Calculated properties

We ran ωB97X-D3(BJ) on the gas-phase reaction Hf(MeCp)2(CH3)2 + SiH3OSiOSiH3 → Hf(Si(CH3)(OSiH3)2)(MeCp)2(CH3) (second reactant: a molecular model of a twofold Si, which is a silylene; surface modeled: silica) and found that its Hirshfeld charge on the Hf in the product is 0.43 e and its Hirshfeld charge on the Si at the reaction site in the product is 0.31 e.